First-principles data

formula; symmetry; case; method; remark; electron-phonon coupling constant λ; electrons' mean free path at 300 K [nm]
Zr4C3N; Pm-3m, No. 221; lattice fixed to that of Ti4C3N; r2SCAN; -; 0.325; 20.14
intermetallic TaW2Ti; C2/m, No. 12; -; r2SCAN; -; 0.631; 4.837
intermetallic Ta3W5; Cmmm, No. 65; -; r2SCAN; -; 0.198; 21.80
ZrTi2N (zirconium titanium nitride); Cmmm, No. 65; -; r2SCAN; -; 0.234; 9.873
intermetallic Li2MgIn; Fm-3m, No. 225; -; PBEsol; -; 0.378; 13.02
Ti2CGe MAX phase; P63/mmc, No. 194; under biaxial strain of +0.5% in the (10-10) plane; PBEsol; -; 0.313; 8.586
V2TaC2; C2/c; -; r2SCAN; -; 0.387; 5.138
TaV2CN2; Cm, No. 8; lattice fixed to that of TaNb2CN2; r2SCAN; doubtful; 0.838; 1.169
VMoSi (vanadium molybdenum silicide); Ima2, No. 46; -; r2SCAN; -; 0.604; 2.670
intermetallic YIn; Pm-3m, No. 221; lattice fixed to that of YAg; r2SCAN; -; 0.169; 11.68
HfTa2NbC4; Pmm2; -; r2SCAN; -; 0.888; 3.747
intermetallic ZrTaMo2; Fm-3m, No. 225; lattice fixed to that of ZrTaNb2; r2SCAN; -; 1.015; 3.151